Formula & System & Functional & Remark & Energy to release H to an interstitial site 6.3 Å into amorphous In₃GaZn₂O₈, Fermi level at the VBM of amorphous In₃GaZn₂O₈ [eV] & E_bind (> 0 if bound) relative to interstitial H 6.3 Å into amorphous In₃GaZn₂O₈, EF at mid-gap (a-In₃GaZn₂O₈) [eV] & H dissociation energy to interstitial H 6.3 Å into a-In₃GaZn₂O₈, EF at the CBM of a-In₃GaZn₂O₈ [eV] \\
\hline
Al_In-H complex near the a-HfO₂/a-In₃GaZn₂O₈ interface & in the amorphous In₃GaZn₂O₈, 3.3 Å away from interface 1 & r²SCAN & one site in one model; not checked against measurements & -0.10 & -0.10 & -0.10 \\